DFT results

Within one-shot HSE06 on r2SCAN+rVV10 orbitals and geometries, a free-standing (001) film of 6 cation layers cut from monoclinic (P21/c) HfO2 (2×1 cell, bare, doped with 2 N for O and 1 O vacancy per 53 Å² cell, dopants in the middle layers) (remark: not checked against measurements) is found to have a dopant solution energy referenced to NH3 (taken up) and H2O (released) of 3.106 eV per N.